compound; space group; theory; K0 [GPa]; expt.
rock-salt RbCl; No. 225; GGA-PBE; 14; bulk modulus 15.6 GPa (NaCl structure, 298 K, adiabatic)
Pd2LiSb; No. 225; PET-OMat-S (machine-learned potential); 100; -
Ga2YN3; No. 71; GGA-PBEsol; 190; -
TiCrC2; R-3m; SevenNet-l3i5 (machine-learned potential); 251; -
BeCd2S2Se; No. 156; GGA-PBE; 55; -
InAlCu2Te4; No. 82; PET-OMat-S (machine-learned potential); 46; -
Ga5In3N4As4; No. 156; PET-MAD-S 1.6 (machine-learned potential); 88; -
HgZn3Se4; P3m1; Stillinger-Weber (force field); 62; -